Computed values

At the rev-vdW-DF2 level, a neutral Pt vacancy in La4PtZn3 [P4/mmm] (32-atom cell) shows a density of electronic states g(E) within roughly 0.4 eV on either side of the Fermi level of 0.939 states/eV per atom.
According to PBEsol, an Ag_{Pd} center in DyPdBi [F-43m] (1 out of 8) (remark: doubtful: the cells may be in different spin or electronic states, so their differences needn't come from the stated change) has a density of electronic states g(E) within roughly 0.4 eV on either side of the Fermi level of 1.740 states/eV per atom, a net spin magnetic moment per cell of 37.94 μB and a max. atomic spin moment ms of 4.700 μB.
At the rVV10 level, a neutral v_{Hf} center (site 2 of 2) in Hf2ZrVSe8 [P2/m] (24-atom supercell) (remark: doubtful: this method may have relaxed the cell to another structure than the given one) shows a density of electronic states g(E) within roughly 0.4 eV on either side of the Fermi level of 0.664 states/eV per atom, a spin polarisation in the vicinity of the Fermi level of 30.80 %, a net spin magnetic moment per cell of 1.956 μB and a max. atomic spin moment ms of 1.239 μB.
At the r2SCAN level, Nb8B3C [C2/m] shows a density of electronic states g(E) within roughly 0.4 eV on either side of the Fermi level of 0.655 states/eV per atom and a ΔE_mix vs. Pnnm Nb2C and Pnnm Nb2B of -3.256 meV atom⁻¹.
According to r2SCAN, Rh5CuAl4 [P4/mmm] has a density of electronic states g(E) within roughly 0.4 eV on either side of the Fermi level of 0.355 states/eV per atom.
According to r2SCAN, a Pd_{Si} center in HfNi2Si2 [I4/mmm] (dopant: Pd, 10%) has a density of electronic states g(E) within roughly 0.4 eV on either side of the Fermi level of 0.584 states/eV per atom.
According to r2SCAN, Sn substituting for In (4-fold site) in Ba2Mg4In3Ga [C222] (1 in 9) has a density of electronic states g(E) within roughly 0.4 eV on either side of the Fermi level of 0.562 states/eV per atom.
According to HSE06, a Sn_{Cu} center in Cu3AsS4 [P-43m] (1 out of 12) has a density of electronic states g(E) within roughly 0.4 eV on either side of the Fermi level of 0.224 states/eV per atom.
According to r2SCAN, a neutral Cl_{Os} center in a sheet of OsO2Cl2 (20-atom supercell) (remark: doubtful) has a density of electronic states g(E) within roughly 0.4 eV on either side of the Fermi level of 0.477 states/eV per atom.
According to HISS, a Lu_{Sc} center in Mg2Sc3Pd3 [P63/mcm] (1 out of 12) has a density of electronic states g(E) within roughly 0.4 eV on either side of the Fermi level of 0.584 states/eV per atom.
According to AM05, a neutral Mg_{i} center in Mg5Y3 [Cmmm] (32-atom supercell) has a density of electronic states g(E) within roughly 0.4 eV on either side of the Fermi level of 0.810 states/eV per atom.
At the r²SCAN+rVV10+SOC level, Ti3Pt2Ga [P4/mmm] shows a density of electronic states g(E) within roughly 0.4 eV on either side of the Fermi level of 0.893 states/eV per atom.
At the LAK level, ω-Ta [P6/mmm] shows a density of electronic states g(E) within roughly 0.4 eV on either side of the Fermi level of 0.885 states/eV per atom.
According to r2SCAN, a P_{As} center (site 2 of 2) in La6GeAs3S2 [P-1] (1 out of 9) has a density of electronic states g(E) within roughly 0.4 eV on either side of the Fermi level of 0.258 states/eV per atom.
At the r²SCAN+rVV10 level, a W_{Ir} center (site 1 of 2) in TaIr [Pmma] (dopant: W, 16.7%) shows a density of electronic states g(E) within roughly 0.4 eV on either side of the Fermi level of 0.681 states/eV per atom.
At the v2-sregTM level, a neutral Al vacancy (next to 10 Al and 1 Ni) in RuNiAl12 [Amm2] (42-atom cell) shows a density of electronic states g(E) within roughly 0.4 eV on either side of the Fermi level of 0.369 states/eV per atom.